Task: estimate the r2SCAN+D3(BJ) result for ordered MgS0.2Te0.8 in I-4m2.
Answer: volume per atom 30.6 Å^3/atom

Task: estimate the PET-MAD-S 1.6+D3(BJ) (machine-learned potential) result for SiCl4 in I-42m (lattice parameters set to SiBr4 values) (remark: without LO-TO splitting).
Answer: highest phonon wavenumber at q = 0 (without LO–TO splitting) 582 cm⁻¹

Q: What does rVV10 give for CrNiP in P-62m?
A: The density of states within about 0.4 eV of the Fermi energy is 0.824 states/eV per atom, the spin polarisation of the electronic states near the Fermi level is 13.94 % and the maximum atom-resolved spin moment is 2.281 μB.

Q: What does HSE06 give for L12 CoPt3 ((001) biaxial strain, ε = -3%) (remark: without LO-TO splitting)?
A: The highest phonon wavenumber at q = 0 (without LO–TO splitting) is 224 cm⁻¹.

Q: What does r2SCAN+D3(BJ) give for Pd3TeSe5 in P3m1?
A: The min. optical phonon freq. at Γ (imag. as negative) is 33.28 cm⁻¹.

Task: estimate the HISS+SOC result for Ta4SiC2As in P-6m2.
Answer: volume per atom 13.7 Å^3/atom

Q: What does r2SCAN+D3(BJ)+SOC give for LuAu2AgGa2 in P-3m1?
A: The formation enthalpy is -0.51 eV/atom.

Task: estimate the SevenNet-0 (machine-learned potential) result for γ′-Co4N ((111) biaxial strain, ε = +1.5%).
Answer: volume per atom 10.4 Å^3/atom